First-principles data

Calculations on Si-doped ZnO (P63mc, 2.08% of Zn sites substituted, 8.8×10²⁰ cm⁻³) (periodic dopant array, charge state q = 0, cell fixed to the undoped r2SCAN lattice, local symmetry 3m) with DFT (r2SCAN) (remark: not checked against measurements) yield an interatomic distance from Si averaged over its first nearest neighbors (1NN) of 1.661 Å, a minimum nearest-neighbour distance of Si of 1.661 Å, a longest bond distance from Si to its first coordination shell of 1.662 Å, a displacement Δr of Si relative to the host lattice site of 0.02 Å and a mean NN distance d_NN of the replaced atom (undoped host) of 1.973 Å.

Calculations on monoclinic β-Ga2O3 (C2/m) with 8.33% of the Ga atoms replaced by Si (3.2×10²¹ cm⁻³) (periodic array of neutral dopants, site beside 4 O, at the undoped r2SCAN lattice, site symmetry m) with DFT (r2SCAN) (remark: not checked against measurements) yield an interatomic distance from Si averaged over its first nearest neighbors (1NN) of 1.660 Å, a minimum nearest-neighbour distance of Si of 1.654 Å, a longest bond distance from Si to its first coordination shell of 1.672 Å, a displacement Δr of Si relative to the host lattice site of 0.02 Å and a mean NN distance d_NN of the replaced atom (undoped host) of 1.847 Å.

Calculations on GaAs (F-43m) with Si on 3.7% of the As sites (8.1×10²⁰ cm⁻³) (periodic array of neutral dopants, at the undoped r2SCAN lattice, site symmetry -43m) with DFT (r2SCAN) (remark: not checked against measurements) yield an interatomic distance from Si averaged over its first nearest neighbors (1NN) of 2.382 Å, a displacement Δr of Si relative to the host lattice site of 0.00 Å and a mean NN distance d_NN of the replaced atom (undoped host) of 2.454 Å.